Computed values

| Compound | System | Functional | Remark | Result |
|---|---|---|---|---|
| oxidation of the Si–Sn bond in the SiGeSn cluster model SiH3-SnH3 by H2O2 in aqueous solution | stepwise oxidation mechanism, 3 additional explicit waters, etchant concentration 1 mol/L | r²SCAN-D4/SMD//B3LYP-D4 | this method missed its lab check; the change with temperature is unreliable | common logarithm of the transition-state theory (TST) rate per bond per second in 1 molar etchant at 80 °C -1.5 |
| the aqueous cleavage of the Ge-O bond of Ge(OH)3-OGeH3 (a cluster model of GeO2) by water | 3 further explicit waters, in pure water, associative path | ωB97M-V/C-PCM//B3LYP-D4 | this method missed its lab check; the change with temperature is unreliable | log10 k (Eyring, per bond, k in s⁻¹, 80 °C, pure water) 0.9; log10 k (Eyring, per bond, k in s⁻¹, 160 °C, pure water) 1.2 |
| Ge–H bond oxidation in GeH2(GeH3)-H (Ge cluster model) by aqueous HO2⁻ | single-step oxidation in 1 M etchant, 3 extra water molecules treated explicitly | ωB97M-V/C-PCM//B3LYP-D4 | this method missed its lab check; the change with temperature is unreliable; B3LYP-D4 and ωB97M-V disagree, so the saddle may be misplaced; probably too high, as this functional overestimates saddles with a long O-O bond; ωB97M-V's barriers for Ge and SiGe are far above those from measured etch rates | common logarithm of the transition-state theory (TST) rate per bond per second in 1 molar etchant at 80 °C -10.9 |
| the aqueous cleavage of the In-N bond of [In(OH)3-NH2]⁻ (a cluster model of InN in an alkali) by HF with H3O⁺ | 3 further explicit waters, etchant at 1 mol/L, its parts already together, a path on which the metal first binds the new group | r²SCAN-D4/SMD//B3LYP-D4 | this method missed its lab check; the change with temperature is unreliable; the metal has fewer neighbors than in many solids, so may react far more easily than its film; the metal may hold too few waters; ωB97M-V's barriers on metals are below measured ones | decadic logarithm of the Eyring–Polanyi rate per bond in s⁻¹ at 80 °C with the pre-formed etchant complex at 1 mol dm⁻³ 5.6 |
| acid-hydrolytic rupture of the Si–N linkage of Si(NH2)3-N(SiH3)2 (a molecular model of silicon nitride) by H3O⁺ in aqueous media | 1 M etchant, 3 more waters treated explicitly, associative channel | ωB97M-V/C-PCM//B3LYP-D4 | this method missed its lab check; the change with temperature is unreliable; probably overstates the barrier, as another protonated group would leave first; ωB97M-V's Si-N barriers are far below those from measured etch rates | common logarithm of the transition-state theory (TST) rate per bond per second in 1 molar etchant at 80 °C 0.3; common logarithm of the transition-state theory (TST) rate per bond per second in 1 molar etchant at 160 °C 2.4 |
| breaking of the silicon-silicon bond in SiH2(OH)-SiH2SiH3 (a molecular model of silicon) by the HF2⁻ ion in water | 1 M etchant, 3 more waters treated explicitly, associative channel | LC-ωPBE-D3(BJ)/SMD//B3LYP-D4 | this method missed its lab check; the change with temperature is unreliable | common logarithm of the transition-state theory (TST) rate per bond per second in 1 molar etchant at 80 °C 0.0 |
| the aqueous cleavage of the Si-O bond of Si(OSiH3)2(CH3)-OSiH3 (a cluster model of a low-k organosilicate) by water (helped by NH3) | 3 further explicit waters, etchant at 1 mol/L, associative path | PBE0-D3(BJ)/SMD//B3LYP-D4 | this method missed its lab check; the change with temperature is unreliable | common logarithm of the transition-state theory (TST) rate per bond per second in 1 molar etchant at 80 °C -0.1 |
| the aqueous cleavage of the Si-O bond of Si(OH)3-OAs(OH)2 (a cluster model of arsenic-doped oxide) by HF | 3 further explicit waters, etchant at 1 mol/L, associative path | LC-ωPBE-D3(BJ)/SMD//B3LYP-D4 | this method missed its lab check; the change with temperature is unreliable | common logarithm of the transition-state theory (TST) rate per bond per second in 1 molar etchant at 80 °C 3.9 |
| Si–O bond-breaking reaction of the SiO2 model cluster SiF3-OSiH3 with HF and H3PO4 in water | 3 additional explicit water molecules, 1 M preassociated etchant, associative pathway | PBE0-D3(BJ)/SMD//B3LYP-D4 | this method missed its lab check; the change with temperature is unreliable | decadic logarithm of the Eyring–Polanyi rate per bond in s⁻¹ at 80 °C with the pre-formed etchant complex at 1 mol dm⁻³ 5.2; decadic logarithm of the Eyring–Polanyi rate per bond in s⁻¹ at 160 °C with the pre-formed etchant complex at 1 mol dm⁻³ 4.7 |
| breaking of the Si-N bond of the SiN_x model cluster SiF3-NHSiH3 by the HF/H3O⁺ pair in water | 3 additional explicit water molecules, 1 M preassociated etchant, associative pathway | ωB97M-V/C-PCM//B3LYP-D4 | this method missed its lab check; the change with temperature is unreliable; rough, as its top isn't a saddle; ωB97M-V's Si-N barriers are far below those from measured etch rates | decadic logarithm of the Eyring–Polanyi rate per bond in s⁻¹ at 80 °C with the pre-formed etchant complex at 1 mol dm⁻³ 3.6 |
| the aqueous cleavage of the Si-Ge bond of SiH(GeH3)2-GeH3 (a cluster model of SiGe) by HF | 3 further explicit waters, etchant at 1 mol/L, associative path | r²SCAN-D4/SMD//B3LYP-D4 | this method missed its lab check; the change with temperature is unreliable; ωB97M-V's barriers for Ge and SiGe are far above those from measured etch rates | common logarithm of the transition-state theory (TST) rate per bond per second in 1 molar etchant at 80 °C -4.1 |
| the aqueous cleavage of the Si-Si bond of SiH(SiH3)2-SiH3 (a cluster model of silicon) by NH2O⁻ | 3 further explicit waters, etchant at 1 mol/L, associative path | ωB97M-V/C-PCM//B3LYP-D4 | this method missed its lab check; the change with temperature is unreliable | common logarithm of the transition-state theory (TST) rate per bond per second in 1 molar etchant at 80 °C 3.2 |
| aqueous SiHF2-GeH3 + HF2⁻ reaction (Si–Ge cleavage, SiGe cluster model) | 1 M etchant, 3 more waters treated explicitly, associative channel | r²SCAN-D4/SMD//B3LYP-D4 | this method missed its lab check; the change with temperature is unreliable; ωB97M-V's barriers for Ge and SiGe are far above those from measured etch rates | common logarithm of the transition-state theory (TST) rate per bond per second in 1 molar etchant at 80 °C 7.5 |
| aqueous Si-N scission of Si(OH)3-NHSiH3 (SiN cluster model) by 2 HF | 3 additional explicit water molecules, 1 M preassociated etchant, associative pathway | LC-ωPBE-D3(BJ)/SMD//B3LYP-D4 | this method missed its lab check; the change with temperature is unreliable; ωB97M-V's Si-N barriers are far below those from measured etch rates | decadic logarithm of the Eyring–Polanyi rate per bond in s⁻¹ at 80 °C with the pre-formed etchant complex at 1 mol dm⁻³ 5.6 |
| the aqueous cleavage of the Si-O bond of Si(OH)3-OSi(OSiH3)3 (a cluster model of SiO2) by HF | 3 further explicit waters, etchant at 1 mol/L, associative path | PBE0-D3(BJ)/SMD//B3LYP-D4 | this method missed its lab check; the change with temperature is unreliable | common logarithm of the transition-state theory (TST) rate per bond per second in 1 molar etchant at 80 °C 1.9 |
| aqueous Si(OH)2F-OSi(OH)3 + NH2O⁻ reaction (Si–O cleavage, SiO2 cluster model) | 1 M etchant, 3 more waters treated explicitly, associative channel | r²SCAN-D4/SMD//B3LYP-D4 | this method missed its lab check; the change with temperature is unreliable | common logarithm of the transition-state theory (TST) rate per bond per second in 1 molar etchant at 80 °C 3.4 |
| aqueous oxidation of the Si-H bond of Si(SiH3)(CH3)(OH)-H (a cluster model of silicon with carbon) by HO2⁻ | stepwise oxidation mechanism, 3 additional explicit waters, etchant concentration 1 mol/L | DLPNO-CCSD(T)/CBS//B3LYP-D4 plus ωB97M-V/SMD solvation | this method missed its lab check; the change with temperature is unreliable | common logarithm of the transition-state theory (TST) rate per bond per second in 1 molar etchant at 80 °C 4.3 |
| the aqueous cleavage of the Y-O bond of Y(OH)F(H2O)-OY(OH)2(H2O) (a cluster model of Y2O3) by F⁻ | 3 further explicit waters, etchant at 1 mol/L, a path on which the metal first binds the new group | LC-ωPBE-D3(BJ)/SMD//B3LYP-D4 | this method missed its lab check; the change with temperature is unreliable; the metal has fewer neighbors than in many solids, so may react far more easily than its film; the metal may hold too few waters; ωB97M-V's barriers on metals are below measured ones; forms with a further bridge, which can be much lower, were left out | common logarithm of the transition-state theory (TST) rate per bond per second in 1 molar etchant at 80 °C 6.6 |
| H3PO4-induced Al–O bond scission in Al(OH)2(H2O)-OSi(OH)3 (a cluster representing aluminum silicate) in water | 3 additional explicit H₂O, etchant at 1 mol L⁻¹, path starting with binding of the new group at the metal center | PBE0-D3(BJ)/SMD//B3LYP-D4 | this method missed its lab check; the change with temperature is unreliable; the metal has fewer neighbors than in many solids, so may react far more easily than its film; the metal may hold too few waters; ωB97M-V's barriers on metals are below measured ones; forms with a further bridge, which can be much lower, were left out | common logarithm of the transition-state theory (TST) rate per bond per second in 1 molar etchant at 80 °C 7.5; common logarithm of the transition-state theory (TST) rate per bond per second in 1 molar etchant at 160 °C 8.4 |
| aqueous Si(NH2)3-N(CH3)2 + HF2⁻ reaction (Si–N cleavage, SiCN cluster model) | 1 M etchant, 3 more waters treated explicitly, associative channel | PBE0-D3(BJ)/SMD//B3LYP-D4 | this method missed its lab check; the change with temperature is unreliable; ωB97M-V's Si-N barriers are far below those from measured etch rates | common logarithm of the transition-state theory (TST) rate per bond per second in 1 molar etchant at 80 °C 6.7 |
| aqueous cleavage of the P-O bond of PO(OH)2-OSi(OH)3 (a cluster model of phosphosilicate glass) by water (helped by H3PO4) | 1 M etchant, 3 more waters treated explicitly, associative channel | LC-ωPBE-D3(BJ)/SMD//B3LYP-D4 | this method missed its lab check; the change with temperature is unreliable | common logarithm of the transition-state theory (TST) rate per bond per second in 1 molar etchant at 80 °C -3.5; common logarithm of the transition-state theory (TST) rate per bond per second in 1 molar etchant at 160 °C -2.7 |
| wet-etch step in which HF in water breaks the Sc-O bond of the Sc2O3 cluster model Sc(OH)F(H2O)-OSc(OH)2(H2O) | 3 additional explicit H₂O, etchant at 1 mol L⁻¹, path starting with binding of the new group at the metal center | LC-ωPBE-D3(BJ)/SMD//B3LYP-D4 | this method missed its lab check; the change with temperature is unreliable; the metal has fewer neighbors than in many solids, so may react far more easily than its film; the metal may hold too few waters; ωB97M-V's barriers on metals are below measured ones; forms with a further bridge, which can be much lower, were left out | common logarithm of the transition-state theory (TST) rate per bond per second in 1 molar etchant at 80 °C 5.9 |
| Si–Si cleavage through H3PO4-assisted water attack on Si(OH)3-SiH3 (a molecular model of silicon) in aqueous solution | 1 M etchant, 3 more waters treated explicitly, associative channel | PBE0-D3(BJ)/SMD//B3LYP-D4 | this method missed its lab check; the change with temperature is unreliable | common logarithm of the transition-state theory (TST) rate per bond per second in 1 molar etchant at 80 °C -3.2; common logarithm of the transition-state theory (TST) rate per bond per second in 1 molar etchant at 160 °C -2.0 |
| aqueous cleavage of the Si-O bond of Si(OH)2-O in the ring Si(OH)2O(Si(OH)2O) (a cluster model of strained SiO2) by F⁻ | 1 M etchant, 3 more waters treated explicitly, associative channel | LC-ωPBE-D3(BJ)/SMD//B3LYP-D4 | this method missed its lab check; the change with temperature is unreliable | common logarithm of the transition-state theory (TST) rate per bond per second in 1 molar etchant at 80 °C 7.0 |